Computed values

When the transition state for diffusion of B into the Si-terminated ZrSi2(021) surface (axes c < a < b, 1.6 B atoms/nm², between its most stable site on the surface and that up to 2.58 Å deep) is calculated with rev-vdW-DF2 (remark: the saddle leads to a state with a displaced host atom), the vibrational wavenumber of B in the frozen host (lower of two modes normal to the path) is 343 cm-1 and the frequency ν of the stiffer of the two B vibrations perpendicular to the diffusion path, host held fixed is 382 cm-1.
We ran rev-vdW-DF2 on subsurface interstitial B under the Si/Ti-terminated C54-TiSi2(131) surface (axes a < b < c, 1.4 B atoms/nm², most stable site 2.15 to 4.3 Å deep) and found that its B vibrational frequency (lowest of three modes, frozen lattice) is 475 cm-1, its ν_mid(B) (middle of 3 modes, fixed host) is 525 cm-1 and its highest of the three vibrational frequencies of B (host atoms fixed) is 641 cm-1.